Calculated properties

With SevenNet-l3i5 (machine-learned potential), we obtain for Fe4GaGe3 (R3) a cell volume per atom of 12.9 Å³/atom.
Calculations on In2AlTeSe2 (Cm, no. 8) (-3% biaxial strain in the (001) plane) with HSE06+D3 yield a calculated Eg (direct) of 2.162 eV, a ΔE vs. the undeformed cell of 15.55 meV per atom and an average in-plane stress (tensile positive) of -2.848 GPa.
Calculations on Sc2SnN3 (P-3m1, no. 164) with r2SCAN yield a ΔHf of -1.22 eV per atom.
With r2SCAN, we obtain for InGaAl8As4Bi6 (Pm, no. 6) (on the lattice of InGaAl8As4Sb6) an average nearest-neighbor distance of 2.541 angstrom and a mean bond length between the Bi site and its 4 nearest neighbours of 2.677 angstrom.